LDA run on Ge₂Si₃C₃Sn₂ [R3m, rhombohedral] finished: mean atomic volume = 16.0 Å³/atom